First-principles data

When Al3As2Sb (space group P3m1) (+1.5% biaxial strain in the (10-10) plane) is calculated with PET-OMat-S (machine-learned potential), the wavenumber of the lowest-lying optical phonon at the Brillouin zone centre (negative if imaginary) is 52.59 cm^-1. When RhPtCu6 (space group P-6m2) is calculated with SevenNet-l3i5 (machine-learned potential), the wavenumber of the lowest-lying optical phonon at the Brillouin zone centre (negative if imaginary) is 66.71 cm^-1. We ran rev-vdW-DF2 on L12 HfRh3 (-1.2% biaxial strain in the (001) plane) and found that its wavenumber of the lowest-lying optical phonon at the Brillouin zone centre (negative if imaginary) is 127.9 cm^-1. We ran DFT-PBEsol on trigonal ordered Cd0.5Hg0.5S0.5Se0.5 (space group P3m1, No. 156) (-1% biaxial strain in the (0001) plane) and found that its wavenumber of the lowest-lying optical phonon at the Brillouin zone centre (negative if imaginary) is 27.08 cm^-1. We ran PET-OMAD-S (machine-learned potential) on monoclinic Pb3Sn (space group C2/m, No. 12) (remark: doubtful) and found that its wavenumber of the lowest-lying optical phonon at the Brillouin zone centre (negative if imaginary) is 21.11 cm^-1. We ran MACE-MPA-0 (machine-learned potential) on KAsSiO (space group R3m) (remark: doubtful: it relaxed to a cell whose proportions differ from the given one's by over 8%) and found that its wavenumber of the lowest-lying optical phonon at the Brillouin zone centre (negative if imaginary) is -57.93 cm^-1. When tetragonal ordered CdSe0.5S0.5 (space group P-4m2, No. 115) (+2% uniaxial strain along [100]) is calculated with CHGNet 0.3.0+D3(BJ) (machine-learned potential), the wavenumber of the lowest-lying optical phonon at the Brillouin zone centre (negative if imaginary) is 43.67 cm^-1. When trigonal Al3P2As (space group P3m1, No. 156) (+2.4% biaxial strain in the (0001) plane) is calculated with DFT-PBE, the wavenumber of the lowest-lying optical phonon at the Brillouin zone centre (negative if imaginary) is 80.54 cm^-1 and the mean electronic dielectric constant ε∞ is 8.736. When In3P2As (space group P3m1) is calculated with DFT-r2SCAN, the wavenumber of the lowest-lying optical phonon at the Brillouin zone centre (negative if imaginary) is 44.71 cm^-1. When tetragonal SrAl2SnO6 (space group P4/mmm, No. 123) is calculated with MACE-MPA-0 (machine-learned potential), the wavenumber of the lowest-lying optical phonon at the Brillouin zone centre (negative if imaginary) is -173.3 cm^-1. We ran PET-OMat-S+D3(BJ) (machine-learned potential) on rhombohedral Cd2AsI (space group R3m, No. 160) and found that its wavenumber of the lowest-lying optical phonon at the Brillouin zone centre (negative if imaginary) is 26.85 cm^-1. When B2 CoGa (+3% biaxial strain in the (110) plane) is calculated with DFT-r2SCAN, the wavenumber of the lowest-lying optical phonon at the Brillouin zone centre (negative if imaginary) is 189.7 cm^-1. When CaF2 (space group Fm-3m) (+1.5% uniaxial strain along [110], other dimensions held) is calculated with PBE+D3(BJ), the wavenumber of the lowest-lying optical phonon at the Brillouin zone centre (negative if imaginary) is 229.2 cm^-1. When tetragonal TiVCr2C2 (space group P4mm, No. 99) is calculated with SevenNet-0 (machine-learned potential), the wavenumber of the lowest-lying optical phonon at the Brillouin zone centre (negative if imaginary) is 101.6 cm^-1. When AlGaP2 (space group P-4m2) (-1.5% uniaxial strain along [110]) is calculated with DFT (LDA), the wavenumber of the lowest-lying optical phonon at the Brillouin zone centre (negative if imaginary) is 115.4 cm^-1. When tetragonal ordered In0.5Ga0.5Se (space group P4/mmm, No. 123) is calculated with DFT-PBEsol, the wavenumber of the lowest-lying optical phonon at the Brillouin zone centre (negative if imaginary) is 51.01 cm^-1. We ran DFT (LDA) on hexagonal boron nitride (BN) (space group P-6m2, No. 187) and found that its wavenumber of the lowest-lying optical phonon at the Brillouin zone centre (negative if imaginary) is 54.03 cm^-1. We ran PET-OMat-S (machine-learned potential) on monoclinic ordered TiTa0.5Nb0.5W2 (space group P2/m, No. 10) and found that its wavenumber of the lowest-lying optical phonon at the Brillouin zone centre (negative if imaginary) is 75.24 cm^-1. We ran Tersoff (force field) on GeSi3 (space group P3m1) (+1.2% biaxial strain in the (0001) plane) and found that its wavenumber of the lowest-lying optical phonon at the Brillouin zone centre (negative if imaginary) is 141.3 cm^-1. When tetragonal PbCdI4 (space group P4/mmm, No. 123) is calculated with PET-MAD-S 1.6 (machine-learned potential), the wavenumber of the lowest-lying optical phonon at the Brillouin zone centre (negative if imaginary) is -66.96 cm^-1. We ran PBE+D4 on trigonal CaMg2As2 (space group P-3m1, No. 164) (-0.8% biaxial strain in the (0001) plane) (remark: doubtful: the cell isn't fully relaxed) and found that its wavenumber of the lowest-lying optical phonon at the Brillouin zone centre (negative if imaginary) is 104.9 cm^-1. When rhombohedral ZnTiCS (space group R3m, No. 160) is calculated with DFT-PBE, the wavenumber of the lowest-lying optical phonon at the Brillouin zone centre (negative if imaginary) is 98.06 cm^-1. We ran PET-OMat-S (machine-learned potential) on tetragonal tungsten disilicide (+2% uniaxial strain along [001]) and found that its wavenumber of the lowest-lying optical phonon at the Brillouin zone centre (negative if imaginary) is 254.0 cm^-1. When tetragonal PdAg3 (space group I4/mmm, No. 139) is calculated with EAM (force field), the wavenumber of the lowest-lying optical phonon at the Brillouin zone centre (negative if imaginary) is 117.8 cm^-1. We ran DFT-PBE on tetragonal PtAu (space group P4/mmm, No. 123) (-1% biaxial strain in the (110) plane) and found that its wavenumber of the lowest-lying optical phonon at the Brillouin zone centre (negative if imaginary) is 96.15 cm^-1. When tetragonal ThIr2Si2 (space group P4/nmm, No. 129) (+3% biaxial strain in the (001) plane) is calculated with SevenNet-0 (machine-learned potential), the wavenumber of the lowest-lying optical phonon at the Brillouin zone centre (negative if imaginary) is 25.76 cm^-1. When tetragonal ZrTaCSi (space group P4/mmm, No. 123) is calculated with MACE-MPA-0 (machine-learned potential), the wavenumber of the lowest-lying optical phonon at the Brillouin zone centre (negative if imaginary) is -120.9 cm^-1. We ran PBE+D3(BJ) on trigonal selenium (space group P3_221, No. 154) (+0.5% biaxial strain in the (0001) plane) and found that its wavenumber of the lowest-lying optical phonon at the Brillouin zone centre (negative if imaginary) is 123.8 cm^-1. When tetragonal TiCo2Al (space group P4/mmm, No. 123) (-0.8% uniaxial strain along [001]) is calculated with SevenNet-0 (machine-learned potential), the wavenumber of the lowest-lying optical phonon at the Brillouin zone centre (negative if imaginary) is 114.5 cm^-1. When orthorhombic lanthanum orthoantimonate (LaSbO4) (space group Cmc2_1, No. 36) is calculated with SevenNet-0 (machine-learned potential), the wavenumber of the lowest-lying optical phonon at the Brillouin zone centre (negative if imaginary) is 88.87 cm^-1. We ran MACE-MPA-0 (machine-learned potential) on orthorhombic TiNbS4 (space group Cmmm, No. 65) and found that its wavenumber of the lowest-lying optical phonon at the Brillouin zone centre (negative if imaginary) is 49.64 cm^-1. When rutile tin dioxide (space group P4_2/mnm, No. 136) is calculated with DFT-PBE (remark: doubtful), the wavenumber of the lowest-lying optical phonon at the Brillouin zone centre (negative if imaginary) is 101.2 cm^-1.